Calculated properties

Compound  Space group  Functional  Remark  Energy of formation [eV per atom]
RbCsPb2As2  C2/m  optB88-vdW  doubtful: it includes the strain energy of another functional's geometry  -0.37
lead magnesium tin telluride Pb$_{3}$MgSnTe$_{5}$  R3m  BEEF-vdW  -  -0.46
ZrPd$_{2}$Cu intermetallic  I4/mmm  r²SCAN+SOC  -  -0.62
Ru$_{2}$PtNi intermetallic  P4mm  DFT (r2SCAN)  -  0.03
NaInSeTe  I2$_{1}$2$_{1}$2$_{1}$  SCAN+rVV10  doubtful: it includes the strain energy of another functional's geometry  -0.78
La4Se5S  P-1  DFT (r2SCAN)  -  -2.27
ordered MoTe$_{0.5}$Se$_{1.5}$  C2/m  rVV10  -  -0.48
Hf$_{2}$CAs  P6$_{3}$/mmc  SevenNet-l3i5 (machine-learned potential)  -  -1.02
tin lead oxide SnPb$_{3}$O$_{4}$  I4mm  DFT (r2SCAN)  -  -1.30
magnesium boronitride  P4/mmm  PET-OMat-S (machine-learned potential)  -  -0.87
hafnium silicide Hf$_{3}$Si  I4/mmm  N12  -  -0.39
magnesium silicon diphosphide  Cm  hybrid DFT (HSE06)  -  -0.43
magnesium lanthanum niobium oxide Mg$_{2}$LaNbO$_{6}$  I4/m  DFT (r2SCAN)  -  -2.60
cesium rubidium telluride CsRbTe  P4$_{2}$/mmc  rSCAN  -  -1.16
Al$_{5}$N$_{2}$As$_{2}$Sb  R3m  PET-OMAD-S (machine-learned potential)  -  -0.32
CaFe2SiP  I4mm  DFT (PBEsol)  -  -0.76